First-principles data

Q: What does PBE+D3(BJ) give for tellurium-site antimony (Sb(Te)) in S2Te2VW (P-6m2) (with 25% antimony)?
A: The lattice parameter a is 3.233 Å, the cell length c is 13.24 Å, the average distance from the dopant site to its 3 nearest neighbors is 2.825 Å and the relative variation of the volume per atom is -0.821 %.

Task: estimate the PBE+D3(BJ) result for sulfur-site arsenic (AsS) (site 3 of 4) in SSeW (P3m1) (1 of 12 replaced).
Answer: lattice parameter a 3.224 Å, cell length c 24.70 Å, average distance from the dopant site to its 3 nearest neighbors 2.545 Å and relative variation of the volume per atom -0.113 %

Q: What does r2SCAN meta-GGA give for nitrogen-site oxygen (ON) (next to 1 Al and 3 In) in ordered In0.75Al0.25N (Pm) (1 of 16 replaced)?
A: The lattice parameter a is 5.587 Å, the lattice parameter b is 3.418 Å, the cell length c is 5.979 Å, the average distance from the dopant site to its 4 nearest neighbors is 2.139 Å and the relative variation of the volume per atom is 0.623 %.

Task: estimate the DFT (PBEsol) result for Au2In2SbSn (Pmm2).
Answer: lattice parameter a 4.666 Å, lattice parameter b 4.692 Å and cell length c 13.35 Å

Task: estimate the rev-vdW-DF2 result for SnGeS2 (P21/m).
Answer: lattice parameter a 4.305 Å, lattice parameter b 3.857 Å, cell length c 11.02 Å, theoretical density 4.636 g/cm^3, mean NN distance 2.520 Å and angle β between the conventional lattice vectors a and c 90.31 °

Q: What does r2SCAN meta-GGA give for gallium-site iron (FeGa) (site 1 of 3) in AlGa5N6 (R3) (with 10% iron)?
A: The lattice parameter a is 5.504 Å, the cell length c is 15.49 Å, the average distance from the dopant site to its 4 nearest neighbors is 1.972 Å and the relative variation of the volume per atom is 0.281 %.

Task: estimate the DFT (PBEsol) result for ordered ZnSe0.5Te0.5 (P3m1).
Answer: lattice parameter a 4.131 Å, cell length c 6.795 Å, theoretical density 5.577 g/cm^3, mean NN distance 2.489 Å and average distance d_avg from Zn to the 4 nearest atoms 2.538 Å

Q: What does DFT (PBEsol) give for Sr2HfTiO6 (I4/m)?
A: The lattice parameter a is 5.610 Å, the cell length c is 8.067 Å, the theoretical density is 6.508 g/cm^3, the mean NN distance is 2.099 Å and the closest atom–atom distance is 1.961 Å.

Task: estimate the DFT (PBEsol) result for ordered CdSe0.5Te0.5 (P3m1).
Answer: lattice parameter a 4.443 Å, cell length c 7.272 Å, theoretical density 5.761 g/cm^3, mean NN distance 2.680 Å and closest atom–atom distance 2.633 Å

Q: What does PBE+D3(BJ) give for Br substituting for S (site 1 of 3) in WMoS3Te (P-6m2) (1 in 18)?
A: The lattice parameter a is 3.236 Å, the cell length c is 25.15 Å, the average distance from the dopant site to its 3 nearest neighbors is 2.643 Å and the relative variation of the volume per atom is 0.867 %.

Task: estimate the DFT (PBE) result for F8HfNa3 (Cmcm).
Answer: lattice parameter a 7.563 Å, lattice parameter b 14.51 Å and cell length c 7.153 Å

Task: estimate the DFT (PBEsol) result for post-perovskite GeMgO3.
Answer: lattice parameter a 2.820 Å, lattice parameter b 9.364 Å and cell length c 6.940 Å